First-principles data

MgLaCd (Cmcm); r2SCAN; V/N 26.3 Å³/atom